Simulation summary

[r²SCAN+rVV10] Ba2Bi2Sn (space group Immm, no. 71): compression modulus = 36 GPa
[r2SCAN meta-GGA] BaGdPd4Si4 (space group P4/mmm, no. 123): total magnetic moment per atom = 0.00 μB per atom
[r2SCAN meta-GGA] CaGe2Zn (space group P-3m1, no. 164): calculated E_gap = 0.00 eV
[r2SCAN meta-GGA] Gd3FeO6 (space group Cmc21): shear modulus μ = 60 GPa, tensile modulus = 158 GPa
[r2SCAN meta-GGA] MgO4Zn3 (space group Cm, no. 8) (remark: without LO-TO splitting): ω_max(Γ) = 552 cm-1
[DFT (PBEsol)] AlC4Sc3 (space group Immm, no. 71): ρ = 3.85 g/cm^3, energy above the convex hull of competing phases = -42 meV per atom, density of states at the Fermi energy = 0.23 per eV per atom
[r2SCAN meta-GGA] (100)-oriented O8Ru3Sr2 surface (space group C2/m, no. 12): ionisation energy = 1.72 eV
[r2SCAN meta-GGA] (10-11)-oriented InN2Sc3 surface (space group P63/mmc, no. 194): surface energy γ = 1.49 J/m²